amorphous InGaZnO4 (cooled at 3 K/ps), O atom (bonded to 2 Ga and 2 Zn; to 2 Ga and 1 Zn without the defect; 3.68 Å from the defect) at interstitial H (charge -1; as a hydroxyl; nearest metals Ga at 2.4 Å, Zn at 2.5 Å, Zn at 2.6 Å, In at 2.7 Å and In at 2.8 Å); HSE06 on r²SCAN geometries (remark: such values missed their lab check; a learned potential made the glass; metals trap two of the electrons, and in HSE06 such forms are almost never as stable as charge +1; includes a lasting rearrangement of the glass); C_Q(¹⁷O): 3.08 MHz